{"compound": "amorphous HfO2 with 6.7 OH per nm²", "system": "reaction [C3H7O]* + Hf(NMe2)4 → NMe2* + [C3H7O]Hf(NMe2)3 (Hf(NMe2)4 = tetrakis(dimethylamido)hafnium) at a full inhibitor layer of isopropanol (bound by iPrOH + OH* → C3H7O* + H2O; 5.0 per nm²), less one molecule per cell,, 1.19 nm² cell", "method": "rev-vdW-DF2//r2SCAN+rVV10", "remark": "not checked against measurements; one patch of a glass that a learned potential made", "ΔE_r for forming the adsorbed products from the non-interacting reactants [eV]": -0.09, "reaction energy between isolated reactants and isolated products [eV]": 0.49}
{"compound": "bare Ru(0001)", "system": "reaction [C9H21NO3Si]H* + Ru(EtCp)2 → [C9H21NO3Si]Ru(EtCp)* + EtCpH (Ru(EtCp)2 = bis(ethylcyclopentadienyl)ruthenium) at a full inhibitor layer of (3-aminopropyl)triethoxysilane (bound by APTES → SiC9H22NO3* + ½ H2; 1.3 per nm²), 1.57 nm² cell, gas at 10 Pa", "method": "transition-state theory on optB88-vdW//r2SCAN+rVV10", "remark": "not checked against measurements; from a constrained structure, not a true saddle; the final products' energy is unknown; with estimated vibrations", "log10(r_net / s⁻¹) per site at 150 °C, competing reactions neglected": -17.0, "log10(r_net / s⁻¹) per site at 250 °C, competing reactions neglected": -14.0, "log10(r_net / s⁻¹) per site at 350 °C, competing reactions neglected": -12.0}